DFT results

Zr$_{2}$Co$_{2}$Ag (space group Immm, No. 71), (001) plane strained biaxially by +1.5% by DFT-PBEsol → frequency of the lowest Γ-point optical mode (negative values denote imaginary frequencies) 110.2 1/cm